DFT results

- CrCuS3Sr (space group Cmcm): r2SCAN meta-GGA band-gap shift per unit pressure 26.8 meV/GPa, calculated bandgap volume deformation potential αV -1.90 eV, calculated derivative of the smallest direct gap with respect to ln V -1.79 eV, slope of ln(magnetic moment) vs. ln(volume) 0.37, bulk modulus B 70.8 GPa
- AuBiSSe (space group R3m): r2SCAN+rVV10 band-gap shift per unit pressure 109 meV/GPa, calculated bandgap volume deformation potential αV -4.29 eV, calculated derivative of the smallest direct gap with respect to ln V -3.56 eV, bulk modulus B 39.5 GPa
- C16H48Si8 (space group P-1): r2SCAN+rVV10 band-gap shift per unit pressure 8.2 meV/GPa, calculated bandgap volume deformation potential αV -0.07 eV, calculated derivative of the smallest direct gap with respect to ln V -0.38 eV, bulk modulus B 7.9 GPa
- BaCo4O12Sr3 (space group P1): r2SCAN+U band-gap shift per unit pressure -14.1 meV/GPa, calculated bandgap volume deformation potential αV 1.22 eV, calculated derivative of the smallest direct gap with respect to ln V 1.19 eV, slope of ln(magnetic moment) vs. ln(volume) 0.62, bulk modulus B 86.8 GPa
- Ag2HfO6Te (space group R3): r2SCAN meta-GGA band-gap shift per unit pressure -12.3 meV/GPa, calculated bandgap volume deformation potential αV 1.07 eV, calculated derivative of the smallest direct gap with respect to ln V 1.26 eV, bulk modulus B 86.7 GPa
- CsF7Tl2 (space group Cmmm): r2SCAN meta-GGA band-gap shift per unit pressure 67.9 meV/GPa, calculated bandgap volume deformation potential αV -4.25 eV, calculated derivative of the smallest direct gap with respect to ln V -5.06 eV, bulk modulus B 62.6 GPa
- Br6LiLuRb2 (space group Fm-3m): r2SCAN+rVV10 band-gap shift per unit pressure -48.4 meV/GPa, calculated bandgap volume deformation potential αV 1.12 eV, calculated derivative of the smallest direct gap with respect to ln V 1.12 eV, bulk modulus B 23.2 GPa
- NaAg3O2 (space group Ibam): r2SCAN meta-GGA band-gap shift per unit pressure 8.1 meV/GPa, calculated bandgap volume deformation potential αV -0.55 eV, calculated derivative of the smallest direct gap with respect to ln V -0.55 eV, bulk modulus B 67.7 GPa